Computed values

Calculations on HfO2:Al,Gd (antipolar Pbca, Al = 3.12% of cations, Gd = 3.12% of cations, compensating V_O = 1.56% of O sites) (stress-free, Hf30AlGdO63 SQS supercell, one configuration) with DFT-PBEsol (remark: not checked against measurements) yield a shortest pseudocubic lattice parameter of 4.999 Å, an intermediate pseudocubic lattice parameter of 5.059 Å and a longest pseudocubic lattice parameter of 5.214 Å.
With DFT-r2SCAN, we obtain for monoclinic (P21/c) ZrO2 with Mg on 6.25% of the cation sites and compensating vacancies on 3.12% of the O sites (clamped to the polar phase's (001) plane at -2% biaxial strain, in its own lowest orientation, one quasi-random Zr30Mg2O62 cell) (remark: not checked against measurements) a shortest pseudocubic lattice parameter of 4.976 Å, an intermediate pseudocubic lattice parameter of 5.152 Å and a longest pseudocubic lattice parameter of 5.399 Å.